{"formula": "wurtzite AlN alloyed with Zn and Zr at 4.17% and 4.17% of the cation sites, respectively", "case": "stress-free, one quasi-random Al44Zn2Zr2N48 cell, lowest unconstrained path found for polarization reversal in 48 formula units", "xc": "HSE06 on r²SCAN+rVV10 geometries", "remark": "not checked against measurements", "polarization reversal barrier [meV per formula unit]": 81.2}
{"formula": "wurtzite AlN with In on 33.3% of the cation sites", "case": "(0001) film at 0% biaxial strain, one quasi-random Al32In16N48 cell, uniform polarization reversal through the layered hexagonal structure", "xc": "DFT (PBEsol)", "remark": "not checked against measurements", "polarization reversal barrier [meV per formula unit]": 494.1, "relative energy of the reversed state (initial state = 0, dopants not redistributed) [meV per formula unit]": -0.2, "half of the polarisation reversal 2P_s along the c-axis [μC cm⁻²]": 125.5}